DFT results

Compound	System	Functional	Remark	Defect diffusivity at 100 °C in charge state +2, as log10(D in cm²/s)	Defect diffusivity at 200 °C in charge state +2, as log10(D in cm²/s)	Defect diffusivity at 300 °C in charge state +2, as log10(D in cm²/s)	Defect diffusivity at 400 °C in charge state +2, as log10(D in cm²/s)
V_O in amorphous In-Ga-Zn-O (In:Ga:Zn = 1:1:4 at. ratio)	model 4 (156 atoms/cell)	r²SCAN + transition-state theory	a learned potential made the glass; not checked against measurements; corrected for the glass's own relaxation	-21.0	-16.9	-14.1	-12.1